Simulation summary

BaZn2 (C2/m) was studied in r2SCAN, where its barium 5p occupation number per atom equals 6.0, its occupied Ba 5p band center relative to the Fermi level equals -14.12 eV, its zinc 3d occupation number per atom equals 10 and its occupied Zn 3d band center relative to the Fermi level equals -7.27 eV.
Mg8Rh2Ir (C2/m) was studied in r2SCAN, where its Rh 4d partial density of states at the Fermi level per eV per Rh atom equals 0.28 and its Ir 5d partial density of states at the Fermi level per eV per Ir atom equals 0.34.
Within r2SCAN shifted to the HSE06 gap, InCrS2 (Cm) is found to have a calculated offset of the absorption onset above the band gap of 0.37 eV, a direct optical absorption onset E_onset at 10 μm⁻¹ of 1.88 eV, a direct absorption coefficient at 589 nm of 25 per μm and an ideal solar conversion efficiency of a 0.5 micron thick PV cell without phonon-assisted absorption of 19.9 %.
YZrCu (C2/m) was studied in r2SCAN, where its reflectance at a wavelength of 450 nm equals 59 %, its reflectance at a wavelength of 550 nm equals 59 %, its reflectance at a wavelength of 633 nm equals 61 % and its reflectance at a wavelength of 650 nm equals 61 %.